Calculated properties

When the Al_Mg–Ga_Mg complex in MgO (magnesium oxide) in Fm-3m, cubic (most favourable atomic arrangement for each defect charge) is calculated with DD-r²SCAN (remark: not checked against measurements), the lowest principal value of the force dipole tensor at defect charge q = 0 (positive when it dilates the crystal) is 8.2 eV, the second-largest principal component of the elastic dipole tensor for charge state 0 (positive if the defect expands the lattice) is 11.0 eV and the largest principal value of the elastic dipole tensor in charge state 0 (positive for lattice expansion) is 14.4 eV.